Simulation summary

Calculations on a-Al$_{26.8}$Ta$_{8.1}$Sc$_{1.8}$O$_{63.2}$ with r²SCAN with HSE06's shift (remark: a learned potential made the glass) yield a calculated Tauc band gap of 5.14 eV and a refractive index (633 nm) of 1.808.
With r²SCAN with HSE06's shift, we obtain for a-Zr$_{20.4}$Y$_{10.7}$Ta$_{3.5}$O$_{65.5}$ (remark: a learned potential made the glass) a calculated Tauc band gap of 5.03 eV and a refractive index (633 nm) of 2.131.
Calculations on a-Ge$_{19.3}$Zn$_{11.1}$Hf$_{6.7}$O$_{63}$ with r²SCAN with HSE06's shift (remark: a learned potential made the glass) yield a calculated Tauc band gap of 4.13 eV and a refractive index (633 nm) of 1.874.
With r²SCAN with HSE06's shift, we obtain for a-Hf$_{27.9}$Zr$_{7.1}$Al$_{2.2}$O$_{42.1}$N$_{20.7}$ (remark: a learned potential made the glass) a calculated Tauc band gap of 3.59 eV and a refractive index (633 nm) of 2.354.
With r²SCAN with HSE06's shift, we obtain for a-B$_{20.6}$Si$_{16.2}$O$_{63.2}$ (remark: a learned potential made the glass) a calculated Tauc band gap of 8.25 eV and a refractive index (633 nm) of 1.471.
With r²SCAN with HSE06's shift, we obtain for amorphous silicon-arsenic-selenium (40 at.% Si, 29 at.% As and 31 at.% Se) (remark: a learned potential made the glass; this method failed a lab check: Tauc gap, between like materials) a calculated Tauc band gap of 1.68 eV.
With r²SCAN with HSE06's shift, we obtain for a-Si$_{20.6}$Al$_{9.3}$Zn$_{7.5}$O$_{62.6}$ (remark: a learned potential made the glass) a calculated Tauc band gap of 5.46 eV and a refractive index (633 nm) of 1.567.
Calculations on a-Al$_{23.5}$Hf$_{13.8}$O$_{62.8}$ with r²SCAN with HSE06's shift (remark: a learned potential made the glass) yield a calculated Tauc band gap of 5.88 eV and a refractive index (633 nm) of 1.843.